Computed values

When K8Au2TeCl5 [Cmmm, no. 65] (far pair) is calculated with LDA (remark: doubtful: it includes the strain energy of another functional's geometry), the pair interaction energy (negative = attractive) is 0.020 eV.